Calculated properties

According to DFT (PBEsol), Ru2NiCu (space group R-3m) has a V/N of 12.3 Å^3/atom. According to mBJ, Cd2ZnTe3 (space group Cm) has an electron band mass of 0.15 m0. At the DFT (PBE) level, Pb2ZrSnO6 (space group Pmm2) shows a lattice parameter a of 4.156 Å, a length of lattice vector b of 8.266 Å, a lattice constant c of 4.251 Å, a mass density of 8.192 g cm⁻³ and an average nearest-neighbor distance of 2.145 Å. At the PET-MAD-S 1.6 (machine-learned potential) level, In3AlGaAs5 (space group Cm) (+0.5% uniaxial strain along [010]) shows an energy relative to the unstrained structure of 0.164 meV per atom and a uniaxial tensile stress (negative in compression) of 0.403 GPa. At the DFT (PBE) level, ZrSiN2O (space group P21) shows a mean distance between the zirconium site and the 4 closest atoms of 2.049 Å. At the DFT (PBE) level, SrVP2 (space group I4/mmm) (remark: doubtful: it includes the strain energy of another functional's geometry) shows an E_f of -0.79 eV/atom. According to DFT-LDA, trigonal GST-225 has a V/N of 28.8 Å^3/atom. According to DFT (PBEsol), PbH2 (space group P42/mnm) (at 16 GPa) (remark: without LO-TO splitting) has a highest Γ-point phonon frequency of 1401 cm^-1.